When W4SSe7 (Pm) (+0.5% biaxial strain in the (001) plane) is calculated with GFN1-xTB (tight binding) (remark: doubtful), the CBM effective mass is 0.61 m₀.